Computed values

pseudomorphic Si0.5Ge0.5 on Si(001), Ge atom (bonded to 1 H at 1.68 Å and 3 Si at 2.36 to 2.38 Å; bonded to the added H; 7.5 Å into the Si0.5Ge0.5 from the other interface) at interstitial H (charge +1; 8.3 Å into the Si0.5Ge0.5 from the interface) in a stack
functional: HSE06 ΔSCF
remark: atoms' shifts narrowly missed their lab check; one small model of the interface
ΔBE (Ge 2p, same atom, with defect minus without): 1.00 eV